Ti6SnPb (Pm-3) (1 + 1 superlattice) was studied in MACE-MPA-0 (machine-learned potential), where its G_VRH equals 39.09 GPa, its Hill-averaged Young's modulus equals 104.8 GPa, its highest zone-center phonon frequency of the computed cell equals 302.6 cm^-1, its ν_VRH equals 0.341, its v_L (polycrystal) equals 4.811 km/s and its transverse sound velocity v_t of the polycrystalline aggregate equals 2.364 km/s.